Computed values

TASK on r²SCAN+rVV10 geometries gives a shorted capacitor of wurtzite Al0.67Sc0.33N (0001) between Ti-ended TiN(111) electrodes (8 cation planes thick, ordered alloy with zigzag chains of the rarer cation, rock-salt TiN strained to fit the film, abrupt single-domain model, with 1/3 H added for each outermost cation at its top interface) (remark: not checked against measurements; the electrode is strained by up to 5.6%; such voltages were far off in lab checks, mostly with the wrong sign) a built-in voltage V_bi (top minus bottom electron barrier, D = 0) of -0.14 V.